Calculated properties

G0W0@r²SCAN, before the exciton predicts that Na2BaSe2 (space group P-3m1, No. 164) has a theoretical Eg (G0W0, no excitonic correction) of 4.36 eV.
G0W0@r²SCAN, before the exciton predicts that jadeite-type NaAlGe2O6 (space group C2/c, No. 15) has a theoretical Eg (G0W0, no excitonic correction) of 6.64 eV.
G0W0@r²SCAN, before the exciton gives BaCaAsH (space group P-6m2, No. 187) a theoretical Eg (G0W0, no excitonic correction) of 2.32 eV.
G0W0@r²SCAN, before the exciton predicts that AgScSeS (space group R3m, No. 160) has a theoretical Eg (G0W0, no excitonic correction) of 2.33 eV.
G0W0@r²SCAN, before the exciton predicts that RbLiS (space group P4/nmm, No. 129) has a theoretical Eg (G0W0, no excitonic correction) of 4.80 eV.
G0W0@r²SCAN, before the exciton predicts that ReO3-type CaHfF6 has a theoretical Eg (G0W0, no excitonic correction) of 11.93 eV.
G0W0@r²SCAN, before the exciton gives Rb2SnO3 (space group Cmcm) a theoretical Eg (G0W0, no excitonic correction) of 4.89 eV.
G0W0@r²SCAN, before the exciton predicts that CsRbS (space group F-43m, No. 216) has a theoretical Eg (G0W0, no excitonic correction) of 3.62 eV.
G0W0@r²SCAN, before the exciton predicts that tetragonal YOCl (space group P4/nmm) has a theoretical Eg (G0W0, no excitonic correction) of 7.29 eV.
G0W0@r²SCAN, before the exciton gives potassium vanadium trioxide (space group Pbcm, No. 57) a theoretical Eg (G0W0, no excitonic correction) of 5.56 eV.
G0W0@r²SCAN, before the exciton predicts that K2Mo4O13 (space group P-1, No. 2) has a theoretical Eg (G0W0, no excitonic correction) of 5.36 eV.
G0W0@r²SCAN, before the exciton predicts that sodium lanthanum oxide (space group I41/amd, No. 141) has a theoretical Eg (G0W0, no excitonic correction) of 5.19 eV.
G0W0@r²SCAN, before the exciton gives YOBr (space group R-3m) a theoretical Eg (G0W0, no excitonic correction) of 6.22 eV.
G0W0@r²SCAN, before the exciton predicts that RbCaH3 (space group Pm-3m) has a theoretical Eg (G0W0, no excitonic correction) of 6.20 eV.
G0W0@r²SCAN, before the exciton predicts that LaAcCl6 (space group P-6) has a theoretical Eg (G0W0, no excitonic correction) of 7.83 eV.
G0W0@r²SCAN, before the exciton predicts that BeSiO3 (space group Aem2, No. 39) has a theoretical Eg (G0W0, no excitonic correction) of 9.33 eV.